Formula & System & Method & Remark & Reverse activation barrier from the separately adsorbed products [eV] \\
\hline
H$_2$(ad) → 2 H(ad) on the hfac-precovered Ir(211) surface, 2.2 hfac per nm² & 1.82 nm² cell, hfac: hexafluoroacetylacetonate & optB88-vdW//rev-vdW-DF2 & the same calculation in rev-vdW-DF2 missed its lab check on clean surfaces' barriers; the saddle is mainly another motion than the bond's breaking & 0.81 \\